Simulation summary

HISS predicts that near-interface Ge dangling bond (back bonds: 2 Ge, 1 O) in Al2O3 on Ge(001) (0.9 Å into the Ge from interface 1, the upper (001) face of Ge against Al2O3, total charge +1, reaction: Ge-H → bare Ge + H in a nearby bond) (remark: one path at one site in one model; the bonds that change differ from those named; an end point may not be fully relaxed; not checked against measurements) has an E_fin relative to the neutral passivated site and a separate hole at the Ge VBM of 0.53 eV.